Calculated properties

We ran r2SCAN on Sc10Ge3Sb3 (P-62m) and found that its magnetic moment is 0.00 μB per atom.
We ran r2SCAN on the intermetallic YNiCu (013) surface (No. 51) (spin polarisation off) and found that its E_surf is 1.38 J m-2.
When Ruddlesden-Popper O4Sr2Ti is calculated with r2SCAN, the self-trapped hole (STH) binding energy is 0.52 eV and the position of the hole polaron level relative to the valence band edge is 1.59 eV.
When Pr6ZnN4 (Cmcm) is calculated with r2SCAN (remark: 4f levels left out), the calculated energy gap is 0.00 eV.